First-principles data

ScGaAlN3 (P-3m1, no. 164); r2SCAN+SOC; mean electron effective mass: 0.43 m_e
BaAg2O2 (I41/amd); vdW-DF-cx; volume: 18.0 Å³/atom
B19 NbPt, uniaxial strain ε = -1.6% along [001]; SevenNet-0 (machine-learned potential); lowest optical phonon at the zone centre (negative if imaginary): 64.42 cm⁻¹
ZrTaTiSi6 (P2, no. 3); r2SCAN; electron-phonon coupling constant λ: 0.272; electrons' mean free path at 300 K: 13.93 nm
Ti2S3Se (C2/m), on the lattice of Zr2S3Se; HSE06+D3(BJ); calculated smallest direct gap: 0.934 eV
CaCo2Si2 (I4/mmm), -2.4% biaxial strain in the (001) plane; r2SCAN; volume: 14.4 Å³/atom
BiTeS (C2/m); PBEsol; volume: 30.1 Å³/atom
Ca4SSe3 (Cmmm, no. 65), (001)-plane biaxial strain: -1.2%; r2SCAN+D4; mean electronic relative permittivity: 5.001; long-wavelength refractive index (mean over directions): 2.236
Y2Pt3RhAl2 (P3m1, no. 156); r2SCAN; phonon-limited resistivity at 300 K: 21.1 μΩ cm
K2ThBr6 (P-31m, no. 162), uniaxial strain ε = +2% along [11-20]; rVV10 (remark: without LO-TO splitting); highest zone-center phonon frequency: 170 cm-1
Cd4S2SeTe (I-4, no. 82); PBEsol; hole mass (harmonic mean over directions): 0.207 m_e; shear modulus (Hill average): 15.96 GPa; Young's modulus (Hill average): 43.53 GPa; elastic constant C11: 65.66 GPa; elastic constant C12: 46.93 GPa
Ba2TiS2Te2 (I4/mmm, no. 139); LDA (remark: doubtful: it includes the strain energy of another functional's geometry); formation energy: -1.70 eV/atom
InAlPSb (P2221); PBEsol; calculated smallest direct gap: 0.276 eV
Ni2Ag3 (R-3m, no. 166); EAM (force field) (remark: without LO-TO splitting); highest zone-center phonon frequency: 218 cm-1
NiC2N2SeS (Cm, no. 8), uniaxial strain ε = +1.5% along [010]; LDA; largest spin moment on one atom: 1.234 μB
LaTi2In3 (P4/mmm, no. 123), at the lattice parameters of LaSc2In3; rMS-RPBEl; net magnetic moment: 0.46 μB/atom